Calculated properties

DFT-PBEsol run on sodium beryllium phosphide (NaBeP) (P6_3/mmc), (11-20) face, film thickness 5.5 Å finished: surface energy = 1.1 J/m²